Calculations on a neutral In vacancy (V_In) (next to 4 In and 8 Ti) in In3AgTi4 (space group I4/mmm) (32-atom supercell, elemental reference states) with DFT (PBEsol) yield a formation energy E_f of 2.3 eV.
Calculations on a neutral Ag vacancy (V_Ag) in AgMgCl3 (space group R-3) (40 atoms per supercell) with DFT (PBEsol) yield a net spin magnetisation per cell of 1 μB and a maximum site-projected spin moment of 0.189 μB.
With HSE06 hybrid DFT, we obtain for a Mo dopant on a Ta site (Mo_Ta) in TaO (space group Pm-3m) (1 out of 12) a density of states within about 0.4 eV of the Fermi energy of 0.179 states/eV per atom, an electron spin polarization in an energy window around EF of -4.11 %, a net spin magnetisation per cell of 0.974 μB and a maximum site-projected spin moment of 0.767 μB.
With r2SCAN meta-GGA, we obtain for the (110) surface of AlZr4 (space group I4/m) (film thickness 19.8 Å) a WF of 3.3 eV.
With r2SCAN meta-GGA, we obtain for a neutral Al vacancy (V_Al) (site 1 of 4) in Al4In3P2As5 (space group Cm) (42 atoms per supercell) an average outward relaxation of the first-neighbor shell around the defect of -0.125 Å and a maximum atomic displacement in the host lattice of 0.283 Å.
Calculations on Sc2Ag3 (space group I4/mmm) with r2SCAN+SOC yield a density of states within about 0.4 eV of the Fermi energy of 0.630 states/eV per atom.
Calculations on GaTi4GeN2 (space group P-6m2) with rev-vdW-DF2 yield a density of states within about 0.4 eV of the Fermi energy of 0.506 states/eV per atom.
Calculations on ordered In0.4Al0.6P0.2As0.8 (space group Cm) with MACE-MPA-0 (machine-learned potential) yield a formation energy of -0.4 eV per atom.
With r2SCAN+D3(BJ)-ATM, we obtain for the (010) surface of In4Pd2YLa (space group Amm2) (film thickness 9.1 Å) (remark: doubtful) a density of states within about 0.2 eV of the Fermi energy of 0.498 states/eV per atom.
With DFT-LDA, we obtain for In substituting for Pb (site 1 of 2) in Pb7SnS8 (space group I4/mmm) (1 in 14) (remark: doubtful: it includes the strain energy of another functional's geometry) a substitution energy of 0.3 eV.
With r2SCAN meta-GGA, we obtain for a Sb dopant on a Hg site (Sb_Hg) (site 1 of 2) in ZnHg2Te3 (space group P3m1) (1 out of 8) (remark: doubtful) a substitution energy of 1.7 eV.
Calculations on the (001) surface of InCu3Au (space group Imma) (film thickness 6.4 Å) with DFT (PBEsol) yield a WF of 4.3 eV.
Calculations on GaPdU (space group P-62m) with DFT (PBEsol) yield an average volume per atom of 18 Å³/atom.
With PET-OMAD-S (machine-learned potential), we obtain for ZnPdNbTi (space group P4mm) (remark: without LO-TO splitting) a highest optical phonon frequency at Γ of 252 cm^-1.
Calculations on the (110) surface of RuWNbTa (space group F-43m) (film thickness 6.7 Å) with HSE06 hybrid DFT yield a WF of 4.7 eV.
Calculations on a Ta dopant on a Nb site (Ta_Nb) (next to 1 As and 5 P) in ordered NbAs0.5P0.5 (space group Pc) (1 out of 16) with HSE06 hybrid DFT (remark: doubtful: the k-points may have missed a band edge, or a crossing of bands) yield a calculated maximum gap around the Fermi energy of 0.337 eV and a calculated occupied-unoccupied gap of 0.337 eV.
With DFT-LDA, we obtain for an atomically thin sheet of MnTe2 (space group P-3m1) (2-layer slab) a net magnetic moment μ of 0.8 μB/atom.
With GAM, we obtain for SnCdSb2 (space group I-42d) an incompressibility of 30 GPa.
In the lab, bulk AlAgSe2 (chalcopyrite, I-42d) shows a band gap of 2.55 eV. With HSEsol, we obtain for the (101) surface of AlAgSe2 (space group P42/m) (film thickness 17.2 Å) a calculated direct band gap of 3.512 eV.
Calculations on the (110) surface of NiAl4 (space group I4/mmm) (7.8 Å film) with optB86b-vdW yield a WF of 4.6 eV.
Calculations on an Au dopant on a Sn site (Au_Sn) in Sn3BaO4 (space group P-62c) (1 out of 12) with r2SCAN+rVV10 (remark: doubtful: it includes the strain energy of another functional's geometry) yield a substitution energy of 4.2 eV.
Calculations on Ni7Pt2Co2 (space group C2/m) with PET-OMat-S (machine-learned potential) yield an average volume per atom of 12 Å³/atom.
With GAM, we obtain for the (001) surface of InZn2La (space group Pmma) (film thickness 23.0 Å) a density of states within about 0.2 eV of the Fermi energy of 0.529 states/eV per atom.
Calculations on a neutral Sr vacancy (V_Sr) (site 4 of 4) in In3Sr7O2 (space group P2/m) (24 atoms per supercell) with DFT (PBEsol) yield a density of states within about 0.4 eV of the Fermi energy of 0.532 states/eV per atom.
Calculations on the (001) surface of ScCo4Sn2Ge4 (space group I-42m) (12.4 Å film) with r2SCAN+rVV10 yield a WF of 5.0 eV.
Calculations on the (10-11) surface of CuRh4 (space group R-3m) (film thickness 4.6 Å) with HSE06 hybrid DFT yield a calculated energy gap of 0.0 eV.
With SOGGA, we obtain for Cu2NiCo (space group R3m) a density of states within about 0.2 eV of the Fermi energy of 0.915 states/eV per atom, a mean carrier speed at the Fermi energy of 3.256 10⁵ m/s, an electron spin polarization in an energy window around EF of -62.88 % and a maximum site-projected spin moment of 1.627 μB.
With r2SCAN meta-GGA, we obtain for a slab model of the (010) surface of Ga3PAs2 (~10 Å thick ({10-10} of the parent hexagonal lattice), outermost As replaced by Bi) a WF of 3.5 eV.
With HSE12s, we obtain for the (001) surface of ZnIr6Ti5 (space group Immm) (film thickness 18.5 Å) (remark: doubtful: it includes the strain energy of another functional's geometry) a surface energy of 2.8 J/m2.
With HSE06 hybrid DFT, we obtain for Cr2NbSeS5 (space group Cm) a net magnetic moment μ of 0.6 μB/atom.
Calculations on the (010) surface of Al4TaTi (space group Cmcm) (film thickness 12.2 Å) with WC yield a WF of 4.0 eV.
With DFT (PBEsol), we obtain for a Cl dopant on an O site (Cl_O) (site 3 of 4) in Bi2GeO5 (space group Cm) (1 out of 20) a substitution energy of 1.9 eV.